Simulation summary

crystal	symmetry	theory	valence-band spin splitting [meV]	k-linear spin-splitting coefficient of the valence band [eV Å]	conduction-band spin splitting [meV]	spin-splitting parameter α of the conduction band [eV Å]
orthorhombic MgSn₃Br₈	C222	r²SCAN + spin-orbit coupling	3	0.09	8	0.21